Formula & Case & Theory & Remark & Bulk-to-segregation-site energy difference for the solute, substitutional in bulk IrAl as reference (negative = exothermic segregation) [eV] \\
\hline
Mn substituting for Al at the Σ3 (112)[1-10] symmetric tilt grain boundary in CsCl-type IrAl & substituting for Al 1.3 Å from the boundary plane, one solute atom per 0.88 nm² & DFT (r2SCAN) & not checked against measurements & -0.06 \\